Computed values

When Ba3GaO3(BO3) (P21) (no spin) is calculated with r²SCAN+U, the density is 5.38 g/cm³.

We ran r2SCAN on Cs2PdBiAs (Ama2, #40) and found that its density is 5.69 g/cm³, its energy above competing phases is 12 meV/atom and its cohesive energy is 2.69 eV/atom.

When BiNiO3 (P-1, #2) is calculated with r²SCAN+U, the density is 8.86 g/cm³ and the energy above competing phases is 25 meV/atom.

We ran r²SCAN+U+rVV10 on CrF3 (I4_132, #214) and found that its density is 2.52 g/cm³ and its energy above competing phases is 134 meV/atom. Experimentally, CrF3 (R-3c) has a density of 3.8 g/cm³ (288 to 298 K).